First-principles data

DD-PBE0 on HSE06 geometries predicts that an oxygen–hafnium divacancy (V(O)–V(Hf)) in ferroelectric orthorhombic hafnium oxide (charge -3, spin 1/2, on the O site with 3 Hf at a mean 2.10 Å, about C1 symmetry, nucleus: Hf with 6 O at 2.02 to 2.24 Å, with the most spin) (remark: the electron may be partly the host's own) has a ∫(ρ↑ − ρ↓) dV over the atom's Voronoi cell of 0.325 electrons.